Simulation summary

one Cu atom on free-standing monolayer 1H-WSe2 with O in place of one Se of the upper face by RPBE on r2SCAN+rVV10 geometries (remark: the same calculation in r2SCAN+rVV10 missed its lab check) → binding energy at the global-minimum site with respect to the free atom, positive if bound 0.37 eV, penetration transition-state energy vs. free atom 2.38 eV, energy of the lowest-energy site referenced to the adatom on the pristine sheet 0.07 eV, energy at the through-sheet saddle point with respect to an adatom on the defect-free sheet 2.82 eV
Al (Fm-3m), B-N pair (interstitial B and interstitial N), 108-site supercell by PBEsol on rescaled r2SCAN geometries (remark: not checked against measurements; takes r2SCAN's k-mesh correction, which is too large for this functional) → Eb of the most stable configuration found (Eb > 0 for attraction) 0.212 eV
single V adatom on free-standing monolayer h-BN with a six-atom ring vacancy by rev-vdW-DF2 on r2SCAN+rVV10 geometries (remark: the same calculation in r2SCAN+rVV10 missed its lab check) → binding energy at the global-minimum site with respect to the free atom, positive if bound 6.00 eV, energy of the lowest-energy site referenced to the adatom on the pristine sheet -5.23 eV
one Ta atom on free-standing monolayer 1T-SnS2 with two S vacancies, one in each face and as close as they can be by HSE06+rVV10 on r2SCAN+rVV10 geometries (remark: the same calculation in r2SCAN+rVV10 missed its lab check; a lower state that displaces an atom of the sheet isn't counted) → binding energy at the global-minimum site with respect to the free atom, positive if bound 7.89 eV, energy of the lowest-energy site referenced to the adatom on the pristine sheet -0.90 eV
one Rh adatom on 2% biaxially tensile-strained free-standing monolayer 1H-MoS2 with two S vacancies, one on each face, as near as they can be by RPBE on r2SCAN+rVV10 geometries (remark: the same calculation in r2SCAN+rVV10 missed its lab check) → binding energy at the global-minimum site with respect to the free atom, positive if bound 4.01 eV, penetration transition-state energy vs. free atom -2.19 eV, energy of the lowest-energy site referenced to the adatom on the pristine sheet -1.55 eV, energy at the through-sheet saddle point with respect to an adatom on the defect-free sheet 0.27 eV
one Br atom on defective freestanding ML h-BN (single V_N), the relaxed defect's two sides differ, and one is called the upper by RPBE-D3(0) on r2SCAN+rVV10 geometries (remark: barely checked against measurements) → adsorption energy E_ads at the most favourable site (referenced to the free atom, positive means bound) 3.79 eV, energy relative to ½ Br2 (at its deepest site) -2.67 eV, energy relative to an adatom on the pristine sheet (at its deepest site) -3.31 eV
single W atom on freestanding 1H-TaS2 monolayer with one S vacancy in the top S layer by r2SCAN+rVV10 on rev-vdW-DF2 geometries (remark: this method missed its lab check; noisy, as this method makes the sheet falsely magnetic) → binding energy at the global-minimum site with respect to the free atom, positive if bound 5.41 eV, penetration transition-state energy vs. free atom -3.41 eV, energy of the lowest-energy site referenced to the adatom on the pristine sheet -0.10 eV, energy at the through-sheet saddle point with respect to an adatom on the defect-free sheet 1.90 eV
lone iridium atom on a free-standing one-layer 1H-WSe2 membrane with a small pore of two neighbouring missing Se columns by RPBE on r2SCAN+rVV10 geometries (remark: the same calculation in r2SCAN+rVV10 missed its lab check) → binding energy at the global-minimum site with respect to the free atom, positive if bound 5.16 eV, energy of the lowest-energy site referenced to the adatom on the pristine sheet -3.32 eV